| crystal | symmetry | system | theory | remark | surface energy per unit area [J/m^2] |
|---|---|---|---|---|---|
| Cs4ZnAs2(11-20) slab | #166 | 9.2 Å film | PET-OMat-S (machine-learned potential) | - | 0.2 |
| Fe3PtNi2(110) slab | #123 | 5.5 Å film | HSE06 hybrid DFT | doubtful: it includes the strain energy of another functional's geometry | 2.0 |
| TiCoNiCu(110) slab | #99 | 4.2 Å film | mBEEF | doubtful: it includes the strain energy of another functional's geometry | 1.9 |
| RbKPt2O4(010) slab | #38 | 4.7 Å film | MACE-MPA-0 (machine-learned potential) | - | 0.2 |
| AuAg6Zn2 | C2/m | (001) surface, 9.5 Å film | HISS | doubtful: it includes the strain energy of another functional's geometry | 0.9 |
| Au4Ag3(001) slab | #71 | 10.0 Å film | DFT (PBEsol) | - | 1.3 |
| V3W3Mo2(100) slab | #71 | 7.7 Å film | r2SCAN+rVV10+SOC | - | 4.0 |
| MgSc4Ag5(101) slab | #123 | 9.8 Å film | vdW-DF3-opt2 | doubtful: it includes the strain energy of another functional's geometry | 1.5 |
| Hf5Fe4Pd | P4/mmm | (101) surface, 12.1 Å film | HSE06 hybrid DFT | doubtful: it includes the strain energy of another functional's geometry | 2.8 |
| NiHfAs2 | P4/nmm | (100) surface, 9.5 Å film | PET-OMat-S (machine-learned potential) | - | 1.1 |
| Sc5Pt4Sn(110) slab | #123 | 9.2 Å film | PET-OMat-S (machine-learned potential) | - | 1.0 |
| MgCo4Ga3(11-20) slab | #166 | 4.0 Å film | PET-OMat-S (machine-learned potential) | - | 1.4 |
| HfCrN(100) slab | #129 | 4.6 Å film | PBEsol+SOC | doubtful | 3.2 |
| ZrIr2Zn(110) slab | #225 | 4.4 Å film | DFT (PBEsol) | - | 2.0 |
| Sr2CaAu(010) slab | #62 | 20.6 Å film | PET-OMAD-S (machine-learned potential) | - | 0.3 |
| TiRuFeGe(110) slab | #216 | 10.4 Å film | r2SCAN meta-GGA | doubtful: the cells may be in different spin or electronic states, so their differences needn't come from the stated change | 2.5 |
| Ni3Au2In2(0001) slab | #166 | 6.7 Å film | DFT-LDA | doubtful: it includes the strain energy of another functional's geometry | 1.5 |
| Pt2Ni(100) slab | #139 | 8.1 Å film | optB86b-vdW | doubtful: it includes the strain energy of another functional's geometry | 2.4 |
| Pd2InSb(001) slab | #14 | 6.1 Å film | r2SCAN meta-GGA | - | 1.1 |
| rutile VO2(110) slab | - | 12.8 Å film | vdW-DF2 | doubtful: it includes the strain energy of another functional's geometry | 0.3 |
| Hf2Zn2Ga | Cmmm | (110) surface, 4.0 Å film | r2SCAN+SOC | - | 1.8 |
| MnGe(10-10) slab | #191 | 11.6 Å film | DFT (PBEsol) | - | 1.6 |
| Ag2GaAl4(11-20) slab | #166 | 6.0 Å film | SevenNet-0 (machine-learned potential) | - | 0.7 |
| Ti2WB2(100) slab | #127 | 6.0 Å film | r2SCAN+D3(BJ)-ATM | - | 3.8 |